{"formula": "rutile SnO2", "sg": "P42/mnm", "case": "Hf on Sn's site, neutral", "xc": "r2SCAN", "displacement of Hf from the lattice site [Å]": 0.00}